Calculated properties

When Be on Ga's site in beta-Ga2O3 [C2/m] (on the 4i site with 4 O neighbours at a mean 1.85 Å) is calculated with HSE, the minimum Be–O interatomic distance in charge state 0 is 1.62 angstrom, the displacement of Be from the lattice site in charge state 0 is 0.25 angstrom, the minimum Be–O interatomic distance in charge state -1 is 1.64 angstrom and the displacement of Be from the lattice site in charge state -1 is 0.07 angstrom.

When Be$_{\mathrm{Si}}$ in low quartz (O$_{2}$Si) is calculated with HSE (remark: this charge state isn't settled), the minimum Be–O interatomic distance in charge state -1 is 1.55 angstrom and the displacement of Be from the lattice site in charge state -1 is 0.20 angstrom.

When Be on Hf's site in HfO2 [P42/nmc] is calculated with r²SCAN (remark: this charge state isn't settled), the minimum Be–O interatomic distance in charge state +2 is 1.70 angstrom, the displacement of Be from the lattice site in charge state +2 is 0.88 angstrom, the minimum Be–O interatomic distance in charge state +1 is 1.67 angstrom, the displacement of Be from the lattice site in charge state +1 is 0.66 angstrom, the minimum Be–O interatomic distance in charge state -2 is 1.63 angstrom and the displacement of Be from the lattice site in charge state -2 is 0.95 angstrom.

We ran HSE on Be on Si's site in Si2ON2 [Cmc21] (remark: this charge state isn't settled) and found that its minimum Be–O interatomic distance in charge state -2 is 1.59 angstrom and its displacement of Be from the lattice site in charge state -2 is 0.02 angstrom.